First-principles data

S1 Se1 Te2 Zr2 in P3m1, no. 156, -1% uniaxial strain along [11-20] / rVV10 / electronic DOS in a window of about ±0.2 eV centered on the Fermi energy: 0.251 states/eV per atom / E(ε) − E(0): 0.697 meV per atom / applied uniaxial stress (σ > 0 for tension): -0.776 GPa
ordered YHg$_{0.75}$Zn$_{0.25}$ in P4/mmm, no. 123, at 8 GPa / HSE06 / electronic DOS in a window of about ±0.2 eV centered on the Fermi energy: 0.580 states/eV per atom
Ag1 Ni5 in P4/mmm, no. 123, on the lattice of Pd5Ag / LDA (remark: doubtful: a control may not isolate what it is meant to, or may not be quite as described) / electronic DOS in a window of about ±0.2 eV centered on the Fermi energy: 1.795 states/eV per atom / spin polarization near E$_F$: -77.97 % / maximum atom-resolved spin moment: 0.710 μ_B
Hf1 Se1 Te1 in C2/m, no. 12, -1.5% biaxial strain in the (100) plane / r2SCAN / electronic DOS in a window of about ±0.2 eV centered on the Fermi energy: 0.085 states/eV per atom
As1 Mo6 Si1 in Pm$\bar{3}$, no. 200 / r2SCAN-L / electronic DOS in a window of about ±0.2 eV centered on the Fermi energy: 0.504 states/eV per atom
As1 Ba1 F1 in Cmcm, no. 63, +1% biaxial strain in the (001) plane / LDA (remark: doubtful) / electronic DOS in a window of about ±0.2 eV centered on the Fermi energy: 0.170 states/eV per atom
ordered Sn$_{0.5}$Ge$_{1.5}$C in Cm, no. 8, at 2 GPa / PBEsol / electronic DOS in a window of about ±0.2 eV centered on the Fermi energy: 0.334 states/eV per atom
Zr5TiSn2 in I4/mmm, +3% shear strain between [001] and [110] / PBEsol / electronic DOS in a window of about ±0.2 eV centered on the Fermi energy: 1.230 states/eV per atom / E(ε) − E(0): 4.391 meV per atom / shearing stress: 2.233 GPa